Simulation summary

Calculations on a bismuth-on-indium substitution in ordered In0.25Al0.75P [P-43m] (an ordered alloy) with HSE06 (remark: spin-orbit coupling matters here, and is left out; the host's gap may be too narrow) yield a (2+/1+) double donor level above the valence band of 0.72 eV, a (2+/1+) double donor level below the conduction band of 1.68 eV, a (1+/0) donor level above the valence band of 1.25 eV and a (1+/0) donor level below the conduction band of 1.15 eV.
Calculations on gaseous CH2FCHF (name: 1,2-difluoroethyl radical) with binary-encounter-Bethe (BEB) theory on G0W0 levels//ωB97X-D3(BJ) (remark: not checked against measurements) yield an electron-impact ionisation rate coefficient for Maxwellian electrons at kT = 2 eV of 7.7e-17 m³/s, an electron-impact ionisation rate coefficient for Maxwellian electrons at kT = 3 eV of 7e-16 m³/s, an electron-impact ionisation rate coefficient for Maxwellian electrons at kT = 5 eV of 5.4e-15 m³/s and an electron-impact ionisation rate coefficient for Maxwellian electrons at kT = 10 eV of 3.5e-14 m³/s.
With r2SCAN-D4/SMD//B3LYP-D4, we obtain for the aqueous Si(OH)3-OSi(OH)3 + HF reaction (Si–O cleavage, SiO2 cluster model) (no further explicit waters, etchant at 1 mol/L, associative path) (remark: this method missed its lab check) a Gibbs free energy of association of the separated reactants into the reactant complex at 25 °C of -2.6 kJ/mol, a ΔG‡(TS1) vs. separated reactants (Si–F formation + H transfer, 25 °C) of 84.7 kJ/mol, a Gibbs energy of the addition intermediate at 25 °C measured from the isolated reactants of 0.0 kJ/mol, a free-energy change from the separated reactants to the second transition state (Si–O bond scission accompanied by hydrogen transfer) at 25 °C of 85.1 kJ/mol and a ΔG of the product complex vs. separated reactants (25 °C) of -14.3 kJ/mol.
Calculations on a tantalum-on-gallium substitution in zinc-blende GaP (in its lowest form at each charge) with HSE06 (remark: the spin is unsure; not checked against measurements) yield an ε(0/-1) − E_VBM at ΔV/V = -1.5% (hydrostatic) of 2.176 eV, an ε(0/-1) − E_VBM at ΔV/V = +1.5% (hydrostatic) of 2.195 eV, a thermodynamic transition level 0/-1 above the valence band edge for -2% biaxial strain on (001), in the most stable defect orientation of 2.023 eV, a defect level E(0/-1) − E_v in the most stable orientation, uniaxially stressed along [110] to -1% strain of 2.107 eV and a defect level E(0/-1) − E_v in the most stable orientation, uniaxially stressed along [110] to +1% strain of 2.139 eV.
With r2SCAN+rVV10, we obtain for the reaction Mg-O + HF → Mg-F + H-O of one molecule with one Mg-O bond in MgAl2O4 (amorphous) (at one 2.32 Å bond picked as typical, with the attacked Mg bonded to 6 O, and the leaving O to 2 Al and 2 Mg at angles of 84°, 91° and 134° to the bond, before the molecule comes) (remark: a learned potential made the glass) a net charge on the attacked Mg by Bader partitioning of 1.70 e and a partial charge (Bader) on the leaving O of -1.68 e.
With r2SCAN, we obtain for the 60 In atoms in a-In-Zn-O (cation ratio In:Zn = 5:1) (defect-free, quenched sample 5) (remark: not checked against measurements; a learned potential made the glass) a SD over atoms of the In 1s chemical shift (initial state) of 0.26 eV, a minimum minus mean In 1s binding energy in the initial-state approximation of -0.73 eV and a max. initial-state In 1s BE shift (vs. the mean of these In atoms) of 0.71 eV.
Calculations on the reaction Zr(CH3CH(CH2)CH3)Cp2Cl* → Zr(CH3C(CH2)CH3)Cp2Cl* + H* on Al-terminated D023-ZrAl3(110) with optB88-vdW//rev-vdW-DF2 (remark: this method puts whole depositions too far uphill) yield a ΔE of reaction with adsorbates at infinite separation of 0.04 eV.
With r2SCAN on r2SCAN+rVV10 geometries, we obtain for a free-standing (-111) slab of monoclinic (P21/c) ZrO2 with 6 cation layers (with 2 H2O taken up on each face, doped with 1 Ge for Zr per 44 Å² cell, dopants in the second cation layer) (remark: the same calculation in r2SCAN+rVV10 missed its lab check) a ΔE_seg(Ge) relative to the middle of the film, < 0 if favorable of -0.124 eV per Ge.
Calculations on the encounter complex in the gas-phase protolytic reaction of SiH2I2 with (CH3)2NNH2 yielding SiHI2NHN(CH3)2 and H2 (singlet) with r2SCAN-D4//ωB97X-D3(BJ) (remark: not checked against measurements) yield a relative enthalpy ΔH at 298 K (isolated reactants taken as zero) of -28.0 kJ/mol.
With r2SCAN, we obtain for a tantalum interstitial in β-N4Si3 [P6_3/m] (net spin 3 μB at charge +2 and 2 μB at charge +1) (remark: this method missed its lab check) a (2+/1+) double donor level above the valence band of 2.48 eV and a (2+/1+) double donor level below the conduction band of 2.51 eV.
With r2SCAN with semicore states, we obtain for an O atom (bonded to 1 In and 4 Zn at 2.02 to 2.28 Å) in a-In-Zn-O (cation ratio In:Zn = 1:5) (defect-free, quenched sample 5) (remark: such values missed their lab check; a learned potential made the glass; the sign means little, as η is near 1) a C_Q(¹⁷O) of -1.54 MHz.
Calculations on monoclinic ZrO2 (P21/c) alloyed with La and Mo at 12.5% and 6.25% of the metal sites, respectively (stress-free, one quasi-random Zr26La4Mo2O64 cell) with r2SCAN+rVV10 (remark: not checked against measurements; the monoclinic phase is strongly distorted) yield a shortest cell edge in the pseudocubic setting of 5.175 Å, an intermediate pseudocubic lattice constant of 5.215 Å and a pseudocubic long-axis length of 5.466 Å.
Calculations on the aqueous cleavage of the Sn-O bond of Sn(OH)3-OSn(OH)3 (a cluster model of SnO2) by H3PO4 (6 further explicit waters, etchant at 1 mol/L, a path on which the metal first binds the new group) with ωB97M-V/SMD//B3LYP-D4 (remark: this method missed its lab check; the change with temperature is unreliable; the metal has fewer neighbors than in many solids, so may react far more easily than its film; the metal may hold too few waters; ωB97M-V's barriers on metals are below measured ones; forms with a further bridge, which can be much lower, were left out) yield an effective activation Gibbs energy at 80 °C (maximum rise above the lowest preceding minimum, reactants included) of 64.2 kJ/mol, a base-10 logarithm of the per-bond Eyring rate in s⁻¹ at 80 °C and an etchant concentration of 1 mol L⁻¹ of 3.4, an effective activation Gibbs energy at 160 °C (maximum rise above the lowest preceding minimum, reactants included) of 63.7 kJ/mol and a base-10 logarithm of the per-bond Eyring rate in s⁻¹ at 160 °C and an etchant concentration of 1 mol L⁻¹ of 5.3.
Calculations on Ba on Hf's site next to interstitial F in monoclinic HfO2 [P21/c] (charge 0, spin 1/2, about C1 symmetry) with DD-PBE0 on HSE06 geometries (remark: a lower, rearranged state exists) yield a total barium spin population of 0.04 electrons, a total fluorine spin population of 0.00 electrons, a total hafnium spin population of -0.03 electrons and a total oxygen spin population of 0.99 electrons.
Calculations on a Sn atom (in C5H14NOSn; bonded to O, C and N, and to 2 O of the surface) of the adsorbed product of the step O-Sn(iPr)(NMe2)2* + H2O → O-Sn(iPr)(NMe2)(OH)* + HNMe2 (earlier: Sn(iPr)(NMe2)3 binds at O-H and loses NMe2 as HNMe2) on amorphous InGaZnO4 with 6.9 OH groups/nm² (coverage 0.86 per nm²) with r2SCAN ΔSCF on r2SCAN+rVV10 geometries (remark: not checked against measurements; one small patch, and a learned potential made the glass; the surface is metastable, as it has a lower form; the product may have lower forms) yield a core-level Sn 3d5/2 binding-energy shift (relative to Sn bonded to 3 N and C in gaseous Sn(iPr)(NMe2)3) of -0.13 eV, an initial-state part of the Sn 3d5/2 shift (relative to Sn bonded to 3 N and C in gaseous Sn(iPr)(NMe2)3) of 0.64 eV and a final-state (screening) part of the Sn 3d5/2 shift (relative to Sn bonded to 3 N and C in gaseous Sn(iPr)(NMe2)3) of -0.77 eV.
Calculations on Pd4 cluster adsorbed on clean ZrN(100) (lowest form found, unreacted with the surface) with PBEsol (remark: the same calculation in r2SCAN+rVV10 missed its lab check; a cluster changed between flat and heaped in this method; the flat form isn't level) yield a per-atom dissociation energy of the supported cluster into isolated adatoms of 0.55 eV, a detachment energy of one atom to an isolated adatom of 1.00 eV, a per-atom energy with the bulk metal as zero of 0.56 eV, a binding energy per atom relative to free atoms (positive = bound) of 3.89 eV and a reaction energy for dissociation into adsorbed fragments of 2 and 2 atoms of 0.79 eV.